tetragonal Ag1 Ca2 Ga1 Se4 in I$\bar{4}$2m was studied in DFT-PBEsol, where its lowest optical phonon at the zone centre (negative if imaginary) equals 32.10 cm⁻¹.
Within DFT-PBEsol, trigonal Co1 La1 O6 Po1 in P312 ((0001)-plane biaxial strain: +1.5%) (remark: without LO-TO splitting) is found to have a highest zone-center phonon frequency of 634 cm⁻¹.
Within PBEsol+D3(BJ), tetragonal Hg1 K2 Se4 Sn1 in I$\bar{4}$2m ((001)-plane biaxial strain: +1.5%) is found to have a calculated smallest direct gap of 1.654 eV.
Within DFT-r2SCAN, tetragonal Ag1 Al8 Ti2 in P4/mmm is found to have a resistivity at 300 K of 25.9 μΩ cm.
Within SCAN, trigonal Al5 As5 Ga1 Sb1 in P3m1 is found to have a hole mass (harmonic mean over directions) of 0.269 m_e.
Y2SnSe in R-3m was studied in DFT-r2SCAN, where its volume equals 27.4 Å³ per atom.
Hg3Sn2Se2Te3 in R3m was studied in DFT-PBEsol, where its formation energy equals -0.19 eV per atom.
Within r2SCAN+rVV10, orthorhombic Cu1 Fe2 Ru1 Si4 Sr2 in C222 is found to have a net magnetic moment of 0.47 μB per atom.
Within PET-OMAD-S (machine-learned potential), tetragonal In1 Ru1 Sc2 in P4/mmm (remark: without LO-TO splitting) is found to have a highest zone-center phonon frequency of 293 cm⁻¹.
Within DFT-r2SCAN, monoclinic Hf1 O6 Zr2 in Cm is found to have a mean electron effective mass of 1.18 electron masses.
Within DFT-r2SCAN, tetragonal Al1 Co2 Mn1 in P4/mmm is found to have a density of states within about 0.2 eV of the Fermi level of 0.484 states/eV per atom, a mean Fermi velocity of 2.879 10⁵ m/s, a spin polarisation near the Fermi level of 49.27 % and a largest spin moment on one atom of 3.032 μB.
Within SevenNet-0 (machine-learned potential), rhombohedral Al4 Cu1 Ga1 O8 in R3m is found to have a volume of 9.8 Å³ per atom.
Within DFT-PBEsol, orthorhombic Co5 Ta1 in Cmmm is found to have a lowest optical phonon at the zone centre (negative if imaginary) of 134.6 cm⁻¹.
hexagonal Au1 Ca1 Ge1 in P6$_3$/mmc was studied in r2SCAN+SOC, where its density of states within about 0.2 eV of the Fermi level equals 0.711 states/eV per atom.
monoclinic In2 S4 Te1 in C2/m ((001)-plane biaxial strain: -2.25%) was studied in DFT (LDA), where its volume equals 23.8 Å³ per atom.
Within HSE06+BSE, trigonal B1 Ba1 Br1 O3 Pb1 in P3 ((0001)-plane biaxial strain: -2.4%) is found to have a binding energy of the lowest direct exciton of 1.121 eV, an energy of the lowest bright exciton of 4.310 eV and a refractive index at 589 nm with excitons of 1.998.